r2SCAN+rVV10 gives Mg2YRbSe4 (R-3m) a magnetic moment per atom of 0.00 μB per atom.
r2SCAN gives TlScMo2O8 (P-3m1) a calculated band gap E_g of 3.93 eV.